La3Ga5ZrO14 (P321), at 600 K / r2SCAN meta-GGA / median mean free path of heat carriers 2.1 nm / median heat-carrier speed 2.1 km/s / κ-weighted median phonon relaxation time 0.91 ps
NaGaCl4 (P212121) / r2SCAN+rVV10 / rms displacement of Cl along the a axis at 298 K 0.165 Å / √⟨u_b²⟩ of Cl at 298 K 0.172 Å / 298 K rms displacement ⟨u_c²⟩^(1/2) of chlorine atoms 0.173 Å
ThRh2 (P63/mmc), p-type carriers / r2SCAN+SOC (remark: The undoped crystal's own electrons and holes change the coefficient by 10 μV/K or more up to 10²¹ per cm³ at 300 K, up to 10²¹ at 600 K and up to 10²¹ at 900 K, and the second set's often at heavier doping and lower temperature too. Those values, of which some even have their sign reversed, hang on the overlap, and on giving electrons and holes the same relaxation time. HSE06 gives these bands no gap) / (PF/τ)_max (300 K) 0.75 ×10¹⁰ W/(m K² s) / (PF/τ)_max (600 K) 1.2 ×10¹⁰ W/(m K² s) / (PF/τ)_max (900 K) 1.6 ×10¹⁰ W/(m K² s)
SrGaTeO5 (C2/c) / r2SCAN meta-GGA (remark: has imaginary modes; without LO-TO splitting) / top zone-centre optical mode 703 cm^-1
Pb5ZrTi4O15 (Cmm2) / r2SCAN meta-GGA / E_hull 10 meV/atom / E_coh 5.82 eV per atom / density ρ 7.73 g cm⁻³ / SOC-corrected formation energy -2.509 eV per atom
Rb2LiDyBr6 (Fm-3m), holes / HSE06 hybrid DFT / Seebeck coefficient (1e+18 cm⁻³ doping, 900 K) 800 μV/K / Seebeck coefficient (1e+19 cm⁻³ doping, 900 K) 602 μV/K / Seebeck coefficient (1e+20 cm⁻³ doping, 900 K) 403 μV/K / Seebeck coefficient (1e+21 cm⁻³ doping, 900 K) 206 μV/K
SrPbSiO4 (P212121) / r2SCAN meta-GGA (remark: signs depend on the cell's orientation) / piezoelectric stress coefficient e14 0.22 C/m2 / piezoelectric stress coefficient e25 0.03 C/m2 / piezoelectric stress coefficient e36 0.32 C/m2
CuSb3(PO4)6 (R3) / r2SCAN meta-GGA / 298 K rms displacement ⟨u_c²⟩^(1/2) of oxygen atoms 0.105 Å / rms displacement of O perpendicular to c at 298 K 0.097 Å
RhPd4Zn5 (P4/mmm) / r2SCAN meta-GGA / plasma frequency 5.8 eV / ⟨v_F²⟩^(1/2) 0.84 ×10⁶ m/s / Fermi-level density of states g(E_F) summed over spin 0.25 per eV per atom / Eliashberg coupling constant λ 0.20 / electron-phonon coupling parameter for transport 0.20 / phonon energy at which the cumulative transport electron-phonon coupling reaches half its total 12 meV
Li8N2Te (I41md) / r2SCAN meta-GGA (remark: signs depend on the cell's orientation) / nonlinear optical coefficient d33 1.29 pm/V / nonlinear optical coefficient d31 -1.17 pm/V
LiPF6 (R-3), p-type carriers / r2SCAN+SOC (remark: The holes are so heavy that they may hop rather than move in bands, which the calculation assumes) / Seebeck coefficient (1e+18 cm⁻³ doping, 900 K) 957 μV/K / Seebeck coefficient (1e+19 cm⁻³ doping, 900 K) 758 μV/K / Seebeck coefficient (1e+20 cm⁻³ doping, 900 K) 560 μV/K / Seebeck coefficient (1e+21 cm⁻³ doping, 900 K) 361 μV/K
Co(BF4)2 (C2/c) / r2SCAN+U+rVV10 / rms vibrational amplitude of cobalt along a single axis at T = 298 K 0.136 Å / rms vibrational amplitude of boron along a single axis at T = 298 K 0.137 Å / rms vibrational amplitude of fluorine along a single axis at T = 298 K 0.155 Å
Ba3V4O13 (C2/c), O 1s, reference: IrO2, in space group 136 / r2SCAN meta-GGA / VBM-referenced binding energy (BE) 528.01 eV / binding energy shift ΔE_B -1.99 eV / core-level shift in the initial-state approximation -3.41 eV / final-state screening contribution to the chemical shift 1.42 eV
SrCaV2O6 (Pmc21) / PBEsol+U / ε(0) 58.5
CoMn2Ti2S8 (C2/m) / r2SCAN meta-GGA / rms vibrational amplitude of cobalt along a single axis at T = 298 K 0.096 Å / rms vibrational amplitude of manganese along a single axis at T = 298 K 0.087 Å / rms vibrational amplitude of titanium along a single axis at T = 298 K 0.108 Å / rms vibrational amplitude of sulfur along a single axis at T = 298 K 0.090 Å
MnHfTiO6 (P42nm) / r2SCAN+U and HSE06 / maximum polar-mode LO frequency ω_LO 789 cm^-1